Task: estimate the LAK on r2SCAN geometries result for Ce_Ti-doped cubic SrTiO3 (Pm-3m) at 3.7% Ti-site occupancy (6.2×10^20 cm^-3) (periodic array of neutral dopants, at the undoped r2SCAN lattice, no spin-orbit coupling) (remark: not checked against measurements; forms that distort the whole host were lower).
Answer: mean energy of the Ce f level in the conduction band (above the valence band edge) 3.54 eV, bottom of the Ce f level in the conduction band (above the valence band edge) 3.01 eV, top of the Ce f level in the conduction band (above the valence band edge) 4.13 eV, filling of the Ce f level in the conduction band 0.0 % and share on Ce of the Ce f level in the conduction band 57 %